{"compound": "tetragonal Na-Li-Cu-Sn compound NaLi3Cu2Sn2", "space_group": "I-42d, No. 122", "method": "r2SCAN, from the optical spectrum", "ħω_p (Drude) [eV]": 5.93}
{"compound": "orthorhombic lanthanum niobium oxide (LaNb2O6)", "space_group": "Pmma, No. 51", "method": "r2SCAN, from the optical spectrum", "ħω_p (Drude) [eV]": 2.68}
{"compound": "cubic iridium indium germanide (Ir3In3Ge4)", "space_group": "Im-3m, No. 229", "method": "r2SCAN, from the optical spectrum", "ħω_p (Drude) [eV]": 3.28}
{"compound": "cubic lithium hafnium nitride (LiHf3N4)", "space_group": "I-43m, No. 217", "method": "r2SCAN, from the optical spectrum", "ħω_p (Drude) [eV]": 3.43}
{"compound": "hexagonal Rh-Ir compound Rh2Ir", "space_group": "P63/mmc, No. 194", "system": "wavelength: 633, thickness: 10", "method": "PBEsol, from the optical spectrum", "ħω_p (Drude) [eV]": 8.14}
{"compound": "CaN4", "space_group": "Pnma", "system": "wavelength: 532, thickness: 10", "method": "PBEsol, from the optical spectrum", "ħω_p (Drude) [eV]": 2.13}
{"compound": "tetragonal Ba-Mg-Cd compound BaMg2Cd4", "space_group": "I4/mmm, No. 139", "method": "r2SCAN, from the optical spectrum", "ħω_p (Drude) [eV]": 4.58}
{"compound": "tetragonal barium actinium hydride (BaAcH4)", "space_group": "P4/mmm, No. 123", "system": "wavelength: 633, thickness: 10", "method": "r2SCAN, from the optical spectrum", "ħω_p (Drude) [eV]": 3.35}